{"formula": "tantalum tungsten nitride (Ta2W3N5)", "sg": "Amm2, #38", "xc": "DFT (r2SCAN)", "cell volume per atom [A^3/atom]": 10.5}